formula; space group; case; theory; theoretical Eg [eV]; observed
α-quartz SiO2; P3221; +4.5% shear strain between [1-100] and [0001]; HSE06; 7.6; unstrained SiO2 (quartz, P3121): band gap 9.0 eV (approximate)
PdCd3; Fmmm; -; r2SCAN+SOC; 0.0; -
trigonal Bi2S6Sr; No. 162; -1% [1-100] uniaxial strain; mBEEF; 0.3; -
BaSr3In4N4; I4mm; -; AM05; 0.0; -
SiS; Cmc21; -; HSE06+D3(BJ); 0.7; -
orthorhombic AlMgZn; No. 74; -; HISS; 0.0; -
tetragonal AgAuCu2Sn2; No. 107; sheared by +1.8% between the [110] and [001] axes; HSE06; 0.0; -
YIrZn; Cmcm; -; HISS; 0.0; -
orthorhombic AgAl4RhY2; No. 38; -; MS0; 0.0; -
trigonal scandium sesquisulfide; No. 164; -; r2SCANh; 2.5; Sc2S3 (Fddd): band gap 2.8 eV
rhombohedral CdS2Se2Zn3; No. 160; in the unit cell of MgZn3S2Se2; GW (G0W0 from HSE06); 2.3; -
GeS2; P21/c; -; HSE06+D3(BJ); 3.3; GeS2 (phase not stated): band gap 3.4 eV
tetragonal LaLuP2; No. 123; -; WC; 0.0; -
rhombohedral Ag8F6S; No. 148; +1.5% (10-10) biaxial strain, out-of-plane dimension fixed; r2SCANh+SOC; 1.0; -
triclinic HgMg3S2Se4Zn2; No. 1; -; evGW0@PBEsol; 2.6; -
tetragonal Bi2KMg4Sb; No. 123; +0.8% [001] uniaxial strain; TM; 0.6; -
monoclinic Bi5O4Y3; No. 5; in the unit cell of Y3Sc5O4; TM; 0.0; -
tetragonal AsIn2N; No. 115; (001) in-plane biaxial strain of -2.4%; v2-sregTM; 0.0; -
tetragonal Nb2Pb; No. 139; -; HSE06; 0.0; -
Ta3NbW2Mo2; I4mm; -; HSE06; 0.0; -
rhombohedral BaCl6Ni; No. 166; -; PBEsol+DMFT; 0.6; -
Nb11Os; Immm; -; WC; 0.0; -
trigonal Cd5MgS2Te4; No. 156; at 6 GPa; revM06; 2.5; -
monoclinic Mg2O6SiSn; No. 12; -; vdW-DF3-opt1; 2.9; -